La3Ir8In (Cm), Ru substituting for Ir (site 2 of 4), 1 in 24 by BEEF-vdW (remark: doubtful: it includes the strain energy of another functional's geometry) -> substitution energy 0.9 eV
NbPt9Zn2 (P4/mmm), neutral Pt monovacancy (V_Pt) (site 4 of 4), 24-atom cell by r2SCAN meta-GGA -> density of states within about 0.4 eV of the Fermi level 0.611 states/eV per atom
fergusonite LuTaO4 (C2/c), Re-on-Lu substitution (Re_Lu), 1 in 4 by HSE06 hybrid DFT -> computed widest gap near the Fermi level 2.458 eV, computed gap between filled and empty levels 1.565 eV, net spin moment of the cell 2 μB
InSbSe, two-dimensional crystal by HSE06 hybrid DFT -> computed widest gap near the Fermi level 2.016 eV, computed gap between filled and empty levels 2.016 eV